DFT-PBE run on KBa4Sb3O [I4/mcm], -0.75% biaxial strain in the (010) plane finished: theoretical Eg^dir = 1.076 eV
DFT-PBEsol run on C2N5Nb6W [P3m1, #156], +0.5% (0001) biaxial strain finished: unit-cell parameter a = 2.961 Å, unit-cell parameter c = 19.92 Å, D_calc = 9.172 g/cm^3, average nearest-neighbor distance = 2.201 Å, shortest Nb nearest-neighbour distance = 2.194 Å, longest Nb–neighbour distance in the first coordination sphere = 2.303 Å
DFT-PBE run on HfO8SnTi2 [Imm2, #44] finished: theoretical electronic band gap = 1.79 eV
DFT-r2SCAN run on Li3Sb [Fm-3m] (remark: without LO-TO splitting) finished: top zone-centre optical mode = 335 1/cm
DFT (LDA) run on As2Co2IrNi [P-62m, #189] finished: magnetic moment per atom = 0.15 Bohr magnetons per atom
DFT-PBE run on GeTiO4 [P-421m] finished: electron effective mass m* = 1.38 m_e
DFT-PBEsol run on Ge7C [P-43m] (remark: without LO-TO splitting) finished: top zone-centre optical mode = 504 1/cm
GW (G0W0 from PBE) run on ordered Rb0.5K0.5Cl [P4/mmm, #123], ε_[100] = +0.5%, uniaxial finished: theoretical Eg^dir = 7.661 eV